an isolated pair of neutral Be and Ir atoms, lowest electronic state found, relative to the separate atoms
functional: scalar-relativistic PBE0
remark: not checked against measurements; lacks spin-orbit coupling, which matters here
energy relative to the separated atoms at R = 0.7 Å: 159.5 eV
energy relative to the separated atoms at R = 0.8 Å: 94.43 eV
energy relative to the separated atoms at R = 0.9 Å: 56.41 eV
energy relative to the separated atoms at R = 1 Å: 33.89 eV
energy relative to the separated atoms at R = 1.1 Å: 20.39 eV
energy relative to the separated atoms at R = 1.2 Å: 12.14 eV

single gas-phase pair of neutral Sc and Sn atoms, pair energy minus the sum of the isolated-atom energies, lowest state found
functional: scalar-relativistic Hartree-Fock
remark: not checked against measurements
energy relative to the separated atoms at R = 1.2 Å: 78.96 eV
energy relative to the separated atoms at R = 1.3 Å: 54.88 eV
energy relative to the separated atoms at R = 1.4 Å: 38.14 eV
energy relative to the separated atoms at R = 1.5 Å: 26.38 eV
energy relative to the separated atoms at R = 1.6 Å: 18.42 eV
energy relative to the separated atoms at R = 1.8 Å: 9.259 eV

an isolated pair of neutral Kr and I atoms, lowest electronic state found, relative to the separate atoms
functional: scalar-relativistic MP2
remark: not checked against measurements
energy relative to the separated atoms at R = 0.9 Å: 374.5 eV
energy relative to the separated atoms at R = 1 Å: 247.4 eV
energy relative to the separated atoms at R = 1.1 Å: 169.2 eV
energy relative to the separated atoms at R = 1.2 Å: 117.6 eV
energy relative to the separated atoms at R = 1.3 Å: 82.22 eV
energy relative to the separated atoms at R = 1.4 Å: 57.66 eV

single gas-phase pair of neutral Li and Pb atoms, pair energy minus the sum of the isolated-atom energies, lowest state found
functional: scalar-relativistic Hartree-Fock
remark: not checked against measurements
energy relative to the separated atoms at R = 0.125 Å: 10063.0 eV
energy relative to the separated atoms at R = 0.15 Å: 7138.2 eV
energy relative to the separated atoms at R = 0.2 Å: 3974.2 eV
energy relative to the separated atoms at R = 0.25 Å: 2467.0 eV
energy relative to the separated atoms at R = 0.3 Å: 1639.8 eV
energy relative to the separated atoms at R = 0.35 Å: 1130.1 eV

single gas-phase pair of neutral Kr and W atoms, pair energy minus the sum of the isolated-atom energies, lowest state found
functional: scalar-relativistic CCSD(T)
remark: not checked against measurements
energy relative to the separated atoms at R = 0.6 Å: 1645.1 eV
energy relative to the separated atoms at R = 0.7 Å: 926.4 eV
energy relative to the separated atoms at R = 0.8 Å: 557.1 eV
energy relative to the separated atoms at R = 0.9 Å: 348.1 eV
energy relative to the separated atoms at R = 1 Å: 222.8 eV

an isolated pair of neutral O and La atoms, lowest electronic state found, relative to the separate atoms
functional: scalar-relativistic r2SCAN
remark: not checked against measurements; r2SCAN's free La atom has a configuration that isn't the lowest in CCSD(T)
energy relative to the separated atoms at R = 0.8 Å: 181.5 eV
energy relative to the separated atoms at R = 0.9 Å: 105.0 eV
energy relative to the separated atoms at R = 1 Å: 57.84 eV
energy relative to the separated atoms at R = 1.1 Å: 29.71 eV
energy relative to the separated atoms at R = 1.2 Å: 13.16 eV
energy relative to the separated atoms at R = 1.3 Å: 3.475 eV

single gas-phase pair of neutral Be and Re atoms, pair energy minus the sum of the isolated-atom energies, lowest state found
functional: scalar-relativistic PBE0
remark: not checked against measurements; lacks spin-orbit coupling, which matters here
energy relative to the separated atoms at R = 1.3 Å: 9.106 eV
energy relative to the separated atoms at R = 1.4 Å: 5.603 eV
energy relative to the separated atoms at R = 1.5 Å: 3.216 eV
energy relative to the separated atoms at R = 1.6 Å: 1.613 eV
energy relative to the separated atoms at R = 1.8 Å: 0.001 eV
energy relative to the separated atoms at R = 2 Å: -0.573 eV

an isolated pair of neutral K and Ta atoms, lowest electronic state found, relative to the separate atoms
functional: scalar-relativistic Hartree-Fock
remark: not checked against measurements; lacks spin-orbit coupling, which matters here
energy relative to the separated atoms at R = 2.8 Å: 0.589 eV